First-principles data

Calculations on [Hf(H₃SiO₄)₂(OH)₄]2− in water (octahedral, singlet, ligand bound by 2 O, protonated at O ×6; ligand, in any protonation state: silicate) with B3LYP-D4/C-PCM with no outer waters yield a shortest Hf–O(ligand) bond length of 2.114 Å, a maximum Hf–O distance to the ligand of 2.157 Å, a shortest Hf–O(hydroxo) bond distance of 2.061 Å and a maximum Hf–O bond length to a hydroxide ligand of 2.195 Å.